Computed values

1. Ag₂B₂S₃Se [C2], arsenic incorporated on the sulfur sublattice (AsS) (site 2 of 2), 1 in 12: mBEEF calculated widest gap in the density of states around EF 1.481 eV, calculated electronic gap between occupied and empty levels 0.239 eV
2. LiSc₂NbN₄ [Fmm2], neutral nitrogen-site vacancy (VN) (next to 2 Li, 2 Nb and 2 Sc), 32-atom cell: HISS (remark: doubtful: the moment doesn't fit the electron count, so bands are partly filled on this k-mesh) calculated widest gap in the density of states around EF 1.114 eV, calculated electronic gap between occupied and empty levels 0.000 eV, net magnetic moment of the simulation cell (spin only) 1.593 μ_B, largest atomic spin magnetic moment 0.078 μ_B
3. GeSi4 [I41/a], neutral Ge vacancy, 40-atom cell: HSE06 (remark: doubtful: the run may have ended in a false, metastable or unconverged electronic or spin state) calculated widest gap in the density of states around EF 0.519 eV, calculated electronic gap between occupied and empty levels 0.000 eV; vs measured: Si0.8Ge0.2 (alloy, amorphous): optical gap 1.62 eV (film, hydrogenated (a-Si1-xGex:H), glow discharge)
4. Zn8SeTe7 [P3m1], Li substituting for Zn (site 5 of 8), 1 in 24: HSE06 calculated widest gap in the density of states around EF 1.696 eV, calculated electronic gap between occupied and empty levels 0.000 eV